DFT (PBEsol) run on ilmenite ZnSnO3 finished: lowest q = 0 optical phonon frequency ν_opt (minus sign if imaginary) = 113.1 cm⁻¹, average high-frequency dielectric constant = 4.854, long-wavelength refractive index n_∞ averaged over polarisation directions = 2.203, double refraction (n_e − n_o) = -0.072
DFT (PBEsol) run on FeMn3Al4 (P4/mmm) (remark: doubtful: it relaxed to a cell whose proportions differ from the given one's by over 8%) finished: elastic constant C13 = 136.2 GPa, elastic constant C33 = 153.8 GPa, elastic constant C44 = 138.5 GPa, maximum site-projected spin moment = 2.036 μB, Poisson's ratio (Hill) = 0.278, polycrystalline longitudinal sound velocity = 6.866 km/s